Q: What does PBEsol+DMFT at 600 K with a fixed double counting, paramagnetic give for cubic TiMnRu2 (space group Fm-3m, No. 225) (double counting: fixed, bands: pbesol, kelvin: 600)?
A: The DMFT-calculated electronic gap of the paramagnet is 0.0 eV, the long-time μ_loc (DMFT) is 3.36 Bohr magnetons and the instantaneous on-site magnetic moment m_inst (DMFT) is 3.59 Bohr magnetons.